Calculated properties

anatase HfO2 [I41/amd], -2% biaxial strain in the (001) plane by GGA-PBE → unit-cell edge length a 3.925 Å, cell length c 10.86 Å, crystallographic density Dx 8.359 g/cm³, mean nearest-neighbour (NN) spacing 2.040 Å, shortest O–neighbor distance in the first coordination shell 2.040 Å, longest O bond length in the first coordination shell 2.156 Å; vs experiment: unstrained HfO2 (phase not stated): density 10.01 g/cm³
MgPb2TeO6 [Fm-3m], +1.5% (001) biaxial strain, out-of-plane dimension fixed by r²SCAN → average electron effective mass 0.48 m₀
Cr2AlB2 MAB phase by AM05 → electronic density of states near the Fermi level (within about 0.2 eV) 0.479 states/eV per atom
Co [Fm-3m] by r²SCAN → net magnetic moment μ 1.83 Bohr magnetons per atom; vs experiment: saturation moment per atom 1.7 μB (fcc, bulk phase value)